DFT results

r2SCAN+rVV10 run on ordered SrSe0.75S0.25 (R-3m) finished: lattice contribution to the thermal conductivity along a at 300 K (Boltzmann transport, r2SCAN functional) = 9.09 W m⁻¹ K⁻¹, b-axis κl at T = 300 K obtained by solving the BTE with the r²SCAN functional = 9.09 W m⁻¹ K⁻¹, phonon thermal conductivity along the c axis at 300 K from r2SCAN Boltzmann transport calculations = 8.32 W m⁻¹ K⁻¹, mean free path above which phonons carry half of the heat at 300 K (Boltzmann transport, r²SCAN) = 33.0 nm, directionally averaged lattice thermal conductivity κl at 300 K for a monoisotopic composition (Peierls–Boltzmann equation, r2SCAN) = 9.09 W m⁻¹ K⁻¹, four-phonon scattering rate of heat-carrying phonons normalized to their total rate at 300 K (Boltzmann equation, r2SCAN functional) = 12.0 %
r2SCAN+rVV10 run on AsInSe (Pm) finished: shear modulus = 11 GPa, elastic modulus (E) = 29 GPa
HSE06, intrinsic part, bands filled at 300 K run on CsCl-type ScZn finished: spin Hall conductivity (HSE06) = -32 ħ/e S/cm, unconventional spin Hall conductivity (HSE06, spin polarisation along the spin flow) = 0 ħ/e S/cm
Meep, on r2SCAN with the gap of HSE06 run on La2IrO6 (P21/c) finished: polarization extinction ratio (PER) of the wire grid at 248 nm = 3.5 dB, wire-grid polarizer transmittance at 248 nm = 78 %
r2SCAN+rVV10 run on Ge3Te2Se (P-3m1) finished: volumetric mass density = 6.21 g/cm^3, energy relative to competing phases = 64 meV atom⁻¹, E_coh = 3.38 eV/atom
r2SCAN+DMFT at 600 K with a fixed double counting run on CoHfSn (P-62m) finished: change in resistivity ρ on lowering the assumed scattering rate from Γ to Γ/10 = 84 %
r2SCAN meta-GGA run on AlGd3O (110) (P4/mbm) finished: surface energy = 1.06 J/m^2
r2SCAN meta-GGA run on Au2GeMnS4 (I-4) finished: total magnetic moment per atom = 0.00 μB/atom
r2SCAN meta-GGA run on FMnPRa (P4/nmm) finished: calculated band gap = 1.33 eV
phonons at Γ and the response to a field (r2SCAN+U) run on CdCuO4V (Cmcm) finished: static relative permittivity supplied to AMSET = 12.0, effective phonon energy for polar optical scattering = 36 meV
r2SCAN meta-GGA run on CSb2Sc4 (I4/mmm) finished: shear modulus = 47 GPa, elastic modulus (E) = 119 GPa
r2SCAN meta-GGA run on NbRhSi (001) (Pnma) finished: surface energy = 2.91 J/m^2
G0W0 from PBEsol run on Fe3Pt (P63/mmc) finished: inelastic lifetime τ of 2 eV electrons from PBEsol-based G0W0 = 1.8 fs, PBEsol+G₀W₀ inelastic mean free path (IMFP) of 2 eV electrons = 0.6 nm, PBEsol+G₀W₀ inelastic mean free path (IMFP) of 5 eV electrons = 0.8 nm, τh at 2 eV (G₀W₀, PBEsol starting point) = 2.4 fs, inelastic mean free path λh for holes at 2 eV from one-shot GW with a PBEsol starting point = 0.5 nm, ratio of majority-spin to minority-spin electron inelastic mean free paths at 2 eV (G0W0 on PBEsol) = 35.5
r2SCAN meta-GGA run on Cu2SSe2Sn (010) (Cmc21) finished: surface energy = 0.32 J/m^2
r2SCAN meta-GGA run on InScTm (P63/mmc) (remark: 4f moments left out) finished: maximum atomic magnetic moment μ_max = 0.27 μB, saturation magnetisation μ_0M_s = 0.12 T, magnitude of the spin polarization at the Fermi level = 64 %, energetic preference for ferromagnetism over the lowest-lying alternative ordering = 9 meV per magnetic atom
r2SCAN+rVV10 run on Cu2SiTe4Zn (I-4) finished: formation enthalpy = -0.21 eV/atom